Calculated properties

We ran r2SCAN meta-GGA on InZr₂N MAX phase (+1% (11-20) biaxial strain) and found that its strain normal to the (11-20) plane is -0.631 %.
When CdZn3O4 (R3m) (-0.8% biaxial strain in the (11-20) plane) is calculated with HSE06 hybrid DFT, the strain normal to the (11-20) plane is 0.823 %.
We ran r2SCAN meta-GGA on In₂Ga₄PSb₅ (P3m1) (+1.2% (11-20) biaxial strain) and found that its strain normal to the (11-20) plane is -0.764 %.
We ran HSE06 hybrid DFT on ScSbNi2O6 (R3) (-0.5% biaxial strain in the (11-20) plane) (remark: not the ground state) and found that its strain normal to the (11-20) plane is 0.422 %.